- amorphous InGaZnO₄ cooled from the melt at 270 K/ps, O atom (neighbours Zn at 2.09 Å (which has 4 O), In at 2.11 Å (5 O), In at 2.19 Å (6 O), In at 2.22 Å (5 O); 2.65 Å from the defect) at an O vacancy (charge 0; the missing O was bonded to 2 In and 1 Ga; nearest metals Ga at 1.7 Å, In at 2.0 Å, In at 2.5 Å, Zn at 2.9 Å and In at 3.0 Å): r2SCAN meta-GGA (remark: not checked against measurements; a learned potential made the glass; with the core hole its sign may differ) initial-state O 1s core-level shift (CLS) from the mean O binding energy in the defect-free film 0.47 eV, O 1s BE shift (initial state only, same atom, defective minus pristine) 0.29 eV
- amorphous In-Zn-O with In:Zn = 1:1, O atom (bonded to 4 In; 3.09 Å from the defect) at interstitial H (charge +1; as a hydroxyl; nearest metals In at 2.6 Å, Zn at 2.6 Å, In at 2.7 Å, In at 2.9 Å and In at 3.0 Å): r2SCAN meta-GGA (remark: not checked against measurements; a learned potential made the glass; includes a lasting rearrangement of the glass; without the cell's charged background, about 0.2 eV higher per unit of positive charge; with the core hole its sign may differ) initial-state O 1s core-level shift (CLS) from the mean O binding energy in the defect-free film -0.53 eV, O 1s BE shift (initial state only, same atom, defective minus pristine) 0.01 eV
- amorphous 2:1:1 indium-gallium-zinc oxide, O atom (bonded to 2 In and 1 Zn; 3.31 Å from the defect) at interstitial H (charge +1; as a hydroxyl; nearest metals In at 2.6 Å, In at 2.7 Å, In at 2.7 Å, Zn at 2.8 Å and Ga at 3.2 Å): r2SCAN meta-GGA (remark: not checked against measurements; a learned potential made the glass; without the cell's charged background, about 0.2 eV higher per unit of positive charge; with the core hole its sign may differ) initial-state O 1s core-level shift (CLS) from the mean O binding energy in the defect-free film -0.09 eV, O 1s BE shift (initial state only, same atom, defective minus pristine) 0.10 eV
- In₂O₃ (amorphous), O atom (bonded to 3 In; to 4 In without the defect; 2.83 Å from the defect) at interstitial H (charge +1; as a hydroxyl; nearest metals In at 2.5 Å, In at 2.6 Å, In at 2.7 Å, In at 2.7 Å and In at 2.7 Å): r2SCAN meta-GGA (remark: not checked against measurements; a learned potential made the glass; without the cell's charged background, about 0.2 eV higher per unit of positive charge; with the core hole its sign may differ) initial-state O 1s core-level shift (CLS) from the mean O binding energy in the defect-free film 0.42 eV, O 1s BE shift (initial state only, same atom, defective minus pristine) 0.39 eV